Calculated properties

crystal; space group; system; functional; remark; surface formation energy [J/m^2]
strontium hafnate(001); Pnma, orthorhombic; 11.5 Å film; SevenNet-l3i5 (machine-learned potential); -; 1.19
Li₂ClF(110); P4/mmm, tetragonal; 9.5 Å film; PBEsol; doubtful: it includes the strain energy of another functional's geometry; -0.07
monoclinic CoGe; C2/m; (110) surface, 10.7 Å film; PET-OMat-S (machine-learned potential); -; 1.45
SrMg₂CO(11-20); P3m1, trigonal; 7.5 Å film; vdW-DF-cx; doubtful: it includes the strain energy of another functional's geometry; 1.17
TiW₄(0001); R-3m, rhombohedral; 4.6 Å film; PET-OMat-S (machine-learned potential); -; 3.25
CdMgSSe(11-20); P3m1, trigonal; 4.2 Å film; PBE; doubtful: it includes the strain energy of another functional's geometry; 0.38
Al2PAs; R3m; (11-20) surface, 9.9 Å film; revTPSS; doubtful: it includes the strain energy of another functional's geometry; 0.82
tetragonal BaNi₂As₂(100); -; 6.2 Å film; PBE; -; 0.75
MgCdZn2O4; P3m1; (11-20) surface, 8.3 Å film; MACE-MPA-0 (machine-learned potential); -; 0.82
ordered Hf₀.₅Ti₀.₅N(10-10); P-3m1, trigonal; 7.9 Å film; PBE; doubtful: it includes the strain energy of another functional's geometry; 1.61
trinickel disulfide(10-11); R32, rhombohedral; 4.1 Å film; PBE; -; 0.72
cobalt disilicide(11-20); P-3m1, trigonal; 7.0 Å film; PBE; -; 1.38